Crystal, Case, Theory, Remark, Quadrupole coupling C_Q of ⁶⁷Zn [MHz]
amorphous InGaZnO4 quenched at 270 K/ps, "Zn atom (bonded to 4 O; 3.18 Å from the defect) at interstitial H (charge -1; as H on metal; nearest metals In at 1.8 Å, In at 1.9 Å, In at 2.6 Å, Zn at 3.2 Å and In at 3.6 Å)", LAK on r2SCAN geometries, "such values missed their lab check; a learned potential made the glass; usually not the lowest form at this charge; the sign means little, as η is near 1", 23.0